Computed values

When bis(ethylcyclopentadienyl)ruthenium adsorbed on a full inhibitor layer of 1,3-dimethylimidazol-2-ylidene (bound by IMe + H* → C5H9N2*; 0.7 per nm²) on SiOCH, modeled as methylated amorphous SiO₂ with 2.8 Si-CH₃ and 1.4 OH per nm² (supercell area of 1.45 nm²) is calculated with rev-vdW-DF2//r2SCAN+rVV10 (remark: not checked against measurements; one patch of a glass that a learned potential made; the slab may have a lower form), the molecular adsorption energy (negative if bound) is -0.84 eV.
We ran HSE06-D3(BJ)//r2SCAN+rVV10 on WCl5 adsorbed on a full inhibitor layer of acetylacetone (enol) (bound by Hacac + NH2* → C5H7O2* + NH3; 3.4 per nm²) on a-Si₃N₄ slab terminated by NH₂ (4.3 nm⁻²) and NH (4.3 nm⁻²) (supercell area of 1.16 nm²) (remark: not checked against measurements; one patch of a glass that a learned potential made; the slab has a lower form) and found that its molecular adsorption energy (negative if bound) is -1.66 eV.
We ran optB88-vdW//r2SCAN+rVV10 on dichlorobis(cyclopentadienyl)hafnium adsorbed on clean Ru(0001) surface (supercell area of 1.01 nm²) (remark: not checked against measurements) and found that its molecular adsorption energy (negative if bound) is -1.60 eV.
When MoO2Cl2 adsorbed on a full inhibitor layer of methanethiol (bound by MeSH + OH* → CH3S* + H2O; 4.5 per nm²), less one molecule per cell, on OH-terminated amorphous Al₂O₃ (7.2 OH nm⁻²) (supercell area of 1.11 nm²) is calculated with r2SCAN+rVV10 (remark: not checked against measurements; includes a rearrangement of the surface; one patch of a glass that a learned potential made; the slab has a lower form), the molecular adsorption energy (negative if bound) is -1.36 eV.
When dichlorodimethylsilane adsorbed on clean W(110) surface (supercell area of 1.13 nm²) is calculated with RPBE//r2SCAN+rVV10 (remark: not checked against measurements), the molecular adsorption energy (negative if bound) is 0.39 eV.
We ran optB88-vdW//r2SCAN+rVV10 on bis(ethylbenzene)molybdenum adsorbed on a full inhibitor layer of acetylacetone (enol) (bound by Hacac → C5H7O2* + ½ H2; 3.4 per nm²), less one molecule per cell, on clean TiN(100) (supercell area of 1.78 nm²) (remark: not checked against measurements; its electronic state is in doubt) and found that its molecular adsorption energy (negative if bound) is -0.95 eV.
When bis(ethylcyclopentadienyl)ruthenium adsorbed on a full inhibitor layer of pivalic acid (bound by tBuCOOH → C5H9O2* + ½ H2; 3.4 per nm²) on clean Cu(111) surface (supercell area of 1.48 nm²) is calculated with optB88-vdW//r2SCAN+rVV10 (remark: not checked against measurements), the molecular adsorption energy (negative if bound) is -0.72 eV.